First-principles data

| compound | space group | system | theory | remark | result |
|---|---|---|---|---|---|
| (11-21) Pd6Si2As surface | P-62m, No. 189 | - | r2SCAN | on the PdAs side of (11−21) | r2SCAN activation energy for H2S dissociation from the gas phase 0.00 eV |
| (0001) MnPd6Pb surface | R-3m, No. 166 | - | r2SCAN | on (0001), with the saddle 0.29 eV below the gas | r2SCAN activation energy for H2S dissociation from the gas phase 0.00 eV |
| keithconnite (Pd20Te7) | - | (01-12) surface plane | r2SCAN | on (01−12), with the saddle 0.72 eV below the gas | r2SCAN activation energy for H2S dissociation from the gas phase 0.00 eV |
| (001) MnPd3Cd2 surface | P2/m, No. 10 | - | r2SCAN | on (001), S next to Cd and Pd, H to Pd | r2SCAN activation energy for H2S dissociation from the gas phase 0.14 eV; dissociation barrier of adsorbed H2S (r2SCAN) 0.39 eV; H2S dissociation TS energy (r2SCAN) 0.14 eV; energy of dissociatively adsorbed H2S with adjacent fragments, using the r²SCAN functional -0.68 eV |
| (001) nickel monophosphide surface | Pbca, No. 61 | - | r2SCAN | on (001), S next to Ni, H to P | r2SCAN activation energy for H2S dissociation from the gas phase 0.01 eV; dissociation barrier of adsorbed H2S (r2SCAN) 0.43 eV; H2S dissociation TS energy (r2SCAN) 0.01 eV; energy of dissociatively adsorbed H2S with adjacent fragments, using the r²SCAN functional -0.58 eV |
| (100) Pd5IrTe4 surface | C2, No. 5 | - | r2SCAN | on (100), S next to Pd, H to Ir and Pd | r2SCAN activation energy for H2S dissociation from the gas phase 0.23 eV; dissociation barrier of adsorbed H2S (r2SCAN) 0.70 eV; H2S dissociation TS energy (r2SCAN) 0.23 eV; energy of dissociatively adsorbed H2S with adjacent fragments, using the r²SCAN functional -0.01 eV |
| RhPd2As6 | P21/c | (100) surface | r2SCAN | on the first side of (100), with the saddle 0.17 eV below the gas | r2SCAN activation energy for H2S dissociation from the gas phase 0.00 eV |
| (110) full-Heusler Pd2MnSn surface | - | - | r2SCAN | on (110) | r2SCAN activation energy for H2S dissociation from the gas phase 0.00 eV |
| Pd3AsSe2S3 | P212121 | (100) surface | r2SCAN | on (100), with the saddle 0.56 eV below the gas | r2SCAN activation energy for H2S dissociation from the gas phase 0.00 eV |
| (001) MnPd2Cd surface | P2/m, No. 10 | - | r2SCAN | on (001), S next to Cd and Pd, H to Pd | r2SCAN activation energy for H2S dissociation from the gas phase 0.17 eV; dissociation barrier of adsorbed H2S (r2SCAN) 0.42 eV; H2S dissociation TS energy (r2SCAN) 0.17 eV; energy of dissociatively adsorbed H2S with adjacent fragments, using the r²SCAN functional -0.62 eV |
| (001) Mg5Pt6In surface | P4/mmm, No. 123 | - | r2SCAN | on (001), next to In | r2SCAN activation energy for H2S dissociation from the gas phase 0.21 eV; dissociation barrier of adsorbed H2S (r2SCAN) 0.34 eV; H2S dissociation TS energy (r2SCAN) 0.21 eV; energy of dissociatively adsorbed H2S with adjacent fragments, using the r²SCAN functional -0.47 eV |
| (0001) Pd2PTe3 surface | P-3m1, No. 164 | - | r2SCAN | on (0001), S next to P, H to Te | r2SCAN activation energy for H2S dissociation from the gas phase 0.09 eV; dissociation barrier of adsorbed H2S (r2SCAN) 0.22 eV; H2S dissociation TS energy (r2SCAN) 0.09 eV; energy of dissociatively adsorbed H2S with adjacent fragments, using the r²SCAN functional -0.23 eV |